Simulation summary

With r2SCAN+rVV10, we obtain for the reaction La-O + HF → La-F + H-O of one molecule with one La-O bond in amorphous La2Si2O7 network (at one 2.36 Å bond picked for a low transition state and for a low product, with the attacked La bonded to 7 O, and the leaving O to 3 La at angles of 109° and 110° to the bond, in the product) (remark: a learned potential made the glass; other bonds change too; the molecule falls apart with no barrier; the attacked bond doesn't fully break) an internuclear distance r between the attacked lanthanum and the leaving oxygen of 2.58 Å, a d(La–F) between the attacked atom and the F from the molecule of 2.39 Å, a d(F_molecule–H_transferred) of 2.89 Å and a distance of the transferred hydrogen atom from the leaving oxygen atom of 0.98 Å.

With r2SCAN+rVV10, we obtain for the reaction La-O + HF → La-F + H-O of one molecule with one La-O bond in amorphous La2O3 network (at one 2.46 Å bond picked as typical, with the attacked La bonded to 7 O, and the leaving O to 4 La at angles of 104°, 106° and 135° to the bond, in the product) (remark: a learned potential made the glass; other bonds change too; the molecule falls apart with no barrier) an internuclear distance r between the attacked lanthanum and the leaving oxygen of 3.09 Å, a d(La–F) between the attacked atom and the F from the molecule of 2.62 Å, a d(F_molecule–H_transferred) of 1.60 Å and a distance of the transferred hydrogen atom from the leaving oxygen atom of 0.98 Å.